{"formula": "hydroxylated α-Al2O3(0001) (15.3 bridging OH/nm²)", "case": "Al atom (in C2H5Al; bonded to C, and to 3 O of the surface) of the adsorbed product of the step O-H* + O-AlEt2* → (O)2AlEt* + C2H6 (earlier: AlEt3 monomer binds at O-H and loses Et as C2H6), coverage 0.73 × 10¹⁴ cm⁻²", "xc": "r2SCAN+rVV10", "remark": "the product may have lower forms", "bond length Al-C [Å]": 1.95, "shortest bond length Al-O (to the surface) [Å]": 1.75, "longest bond length Al-O (to the surface) [Å]": 1.87, "height above the adsorbate-free surface's top heavy atom [Å]": 1.1}